DFT results

compound  space group  system  functional  remark  energy of the highest transition state relative to the substitutional impurity [eV]
Ta  P42/mnm  Co migration by the interstitial mechanism  PBEsol on r2SCAN geometries  the same calculation in r2SCAN missed its lab check  2.73